Computed values

crystal & space group & case & method & remark & substitutional energy [eV] \\
\hline
In$_{2}$Ga$_{2}$PAs$_{3}$ & Pm & Si$_\text{As}$ (site 6 of 6), site fraction 1/12 & r2SCAN+rVV10 & doubtful & 1.6 \\
HfTa2Nb3N6 & P-6m2 & Zr substituting for Ta, 1 in 8 & BLYP & doubtful: it includes the strain energy of another functional's geometry & -1.1 \\
Cu3N & Pm-3m & Na substituting for Cu, 1 in 24 & HSE06 hybrid DFT & - & 0.0 \\
rock salt scandium nitride & - & La$_\text{Sc}$, site fraction 1/16 & MACE-MPA-0 (machine-learned potential) & - & 3.1 \\
Pt5PdSe12 & C2/m & Br substituting for Se (site 4 of 4), 1 in 24 & r2SCAN+rVV10+SOC & doubtful: it includes the strain energy of another functional's geometry & 0.2 \\
MgHg$_{3}$SeTe$_{3}$ & R3m & S$_\text{Te}$ (next to 1 Hg and 3 Mg), site fraction 1/12 & r2SCAN+D3(BJ)+SOC & - & -0.9 \\
Ti5Te4 & I4/m & Zr substituting for Ti (7-fold site), 1 in 15 & DFT (PBEsol) & - & -0.1 \\
L21 TiCu$_{2}$Al & - & Co$_\text{Al}$, site fraction 1/8 & DFT (PBEsol) & - & 1.2 \\
SrVO$_{3}$ & P2$_{1}$/m & Sb$_\text{V}$, site fraction 1/6 & DFT (PBEsol) & - & 3.5 \\
Ga$_{2}$Al$_{2}$P$_{3}$Sb & Pm & Te$_\text{Sb}$, site fraction 1/4 & SevenNet-0+D3(BJ) (machine-learned potential) & - & -0.5 \\
CaMgNiGe$_{2}$ & I-4m2 & Zr$_\text{Ca}$, site fraction 1/5 & PET-OMAD-S (machine-learned potential) & - & 0.2 \\
V5Sb4 & I4/m & Mo substituting for V (12-fold site), 1 in 15 & PET-MAD-S 1.6 (machine-learned potential) & - & 0.1 \\
ZrRuAl & P31m & Zn$_\text{Al}$, site fraction 1/9 & r2SCAN+SOC & doubtful: it includes the strain energy of another functional's geometry & 0.8 \\
ZrTiSn & P4/nmm & Na substituting for Zr, 1 in 8 & r2SCAN meta-GGA & - & 1.9 \\
4H-zinc sulfide & - & Be$_\text{Zn}$ (site 1 of 2), site fraction 1/16 & DFT (PBEsol) & - & -0.3 \\
Sr3MgN & Pm-3m & O substituting for N, 1 in 8 & r2SCAN+rVV10 & doubtful & -4.2 \\
Be$_{2}$Cd$_{2}$Zn$_{3}$S$_{7}$ & Cm & In$_\text{Cd}$ (site 2 of 2), site fraction 1/6 & r2SCAN+rVV10 & - & 1.4 \\
Pd$_{2}$Ge & P31m & Sb$_\text{Pd}$ (11-fold site), site fraction 1/18 & optB88-vdW & doubtful: it includes the strain energy of another functional's geometry & 1.9 \\
Y$_{3}$NiAl$_{3}$Ge$_{2}$ & P31m & Si$_\text{Ge}$, site fraction 1/6 & r2SCAN meta-GGA & - & 0.2 \\
Ta$_{2}$Si (ditantalum silicide) & I4/mcm & Lu$_\text{Ta}$, site fraction 1/16 & DFT (PBEsol) & - & 0.5 \\
CaGe2O5 & Pbam & Nb substituting for Ge (6-fold site), 1 in 8 & r2SCAN meta-GGA & - & -2.1 \\
orthorhombic zinc germanium nitride & - & Be$_\text{Zn}$, site fraction 1/8 & r2SCAN meta-GGA & doubtful: it includes the strain energy of another functional's geometry & -1.2 \\
ScHfSb & P4/nmm & W$_\text{Sc}$, site fraction 1/8 & HSE06 hybrid DFT & - & 3.3 \\
SrGaSiH & P3m1 & Ge$_\text{Ga}$, site fraction 1/9 & DFT-LDA & doubtful: it includes the strain energy of another functional's geometry & 0.8 \\